## Ir(hfac)(CO) adsorbed on Ir(111), hfac: hexafluoroacetylacetonate
rev-vdW-DF2 results
shortest bond between an Ir atom of the adsorbate and an Ir atom of the surface: 2.60 Å
minimum adsorbate–surface O–Ir distance: 2.07 Å
minimum adsorbate–surface C–Ir distance: 2.17 Å
d(Ir–C) in the adsorbate: 1.82 Å
longest carbon-oxygen bond length in the adsorbate: 1.43 Å
longest iridium-oxygen bond length in the adsorbate: 2.14 Å